[rev-vdW-DF2] H-terminated Si(100)-(2×1) (one H per dimer atom), ordered monolayer of the alkyne C8H6 (Si-H* + R-C≡CH → Si-CH=CHR*, R = phenyl), 3.38 molecules per nm², 2 per cell: mean number of surface anchoring bonds = 1 per molecule, average C–Si bond length (molecule–surface) = 1.87 Å
[rev-vdW-DF2] bare (101) surface of anatase TiO₂, ordered monolayer of the carboxylic acid C13H10O2 (R-COOH → RCOO* + H*, R = biphenyl-4-yl, H* on a surface anion), 3.45 molecules per nm², 2 per cell (remark: protons moved, so the layer isn't quite the equation's product): mean number of surface anchoring bonds = 1 per molecule, average O–Ti bond length (molecule–surface) = 2.00 Å